Computed values

r2SCAN+rVV10 run on HfIr3(100) (Pm-3m)/CaS(100) (Fm-3m) finished: shortest interatomic distance across the interface = 2.57 Å, interface dipole Δ = 3.04 eV
r2SCAN+rVV10 run on Pm-3m TmMg(100) on Fm-3m SrO(100), fit 2 finished: shortest interatomic distance across the interface = 2.20 Å, interface dipole Δ = 2.77 eV
r2SCAN+rVV10 run on Zr3Al3C5(0001) (P63/mmc)/ZnO(0001)A (P63mc) finished: shortest interatomic distance across the interface = 1.85 Å, interface dipole Δ = 0.729 eV
r2SCAN+rVV10 run on Ag2F(10-10) (P-3m1)/GeO2(100) (P42/mnm) finished: shortest interatomic distance across the interface = 1.82 Å, interface dipole Δ = -1.02 eV
r2SCAN+rVV10 run on HfGe2(010) (Cmcm)/Cu2ZnGeTe4(001) (I-4) finished: shortest interatomic distance across the interface = 2.34 Å, interface dipole Δ = -1.36 eV
r2SCAN+rVV10 run on Nb2AlC(0001) (P63/mmc)/ZnSnF6(01-12) (R-3) finished: shortest interatomic distance across the interface = 2.07 Å, interface dipole Δ = -1.13 eV
r2SCAN+rVV10 run on Fm-3m YP(100) on Fm-3m PbS(100) finished: shortest interatomic distance across the interface = 2.74 Å, interface dipole Δ = -0.161 eV
r2SCAN+rVV10 run on Cmcm YGe3(001) on P63/mmc K3Sb(0001) finished: shortest interatomic distance across the interface = 2.81 Å, interface dipole Δ = 2.31 eV
r2SCAN+rVV10 run on TaO2(100) (P42/mnm)/AlSb(111)A (F-43m), fit 2 finished: shortest interatomic distance across the interface = 1.77 Å, interface dipole Δ = -0.290 eV
r2SCAN+rVV10 run on Pnma PtSi(100) on Fm-3m MgO(100) finished: shortest interatomic distance across the interface = 1.77 Å, interface dipole Δ = 2.95 eV
r2SCAN+rVV10 run on ScB2(10-11) (P6/mmm)/CaS(100) (Fm-3m) finished: shortest interatomic distance across the interface = 2.00 Å, interface dipole Δ = 1.57 eV
r2SCAN+rVV10 run on CoSi(100) (P213)/MgO(100) (Fm-3m) finished: shortest interatomic distance across the interface = 1.80 Å, interface dipole Δ = 1.69 eV
r2SCAN+rVV10 run on Ti2AlN(0001) (P63/mmc)/AuI(001) (P42/ncm) finished: shortest interatomic distance across the interface = 3.38 Å, interface dipole Δ = 0.135 eV
r2SCAN+rVV10 run on Fm-3m Pt(100) on I4/mmm Sr3Ti2O7(001) finished: shortest interatomic distance across the interface = 2.15 Å, interface dipole Δ = 3.92 eV
r2SCAN+rVV10 run on Pd3Sn(100) (Pm-3m)/AlSb(100) (F-43m) finished: shortest interatomic distance across the interface = 2.40 Å, interface dipole Δ = -0.384 eV
r2SCAN+rVV10 run on Fm-3m Ir2P(111) on Cmcm BaCu4S3(010) finished: shortest interatomic distance across the interface = 2.58 Å, interface dipole Δ = 2.47 eV